Within harmonic transition-state theory on r2SCAN+rVV10//rev-vdW-DF2, the Ir(111) surface reaction step Zn(C2H5)(s) + IrF6(s) → Zn(C2H5)F(s) + IrF5(s), with (s) denoting an adsorbed surface species (remark: the same calculation in rev-vdW-DF2 missed its lab check on barriers) is found to have a log10 of the backward rate constant in s⁻¹ (300 °C, per site at unit coverages) of -2.3.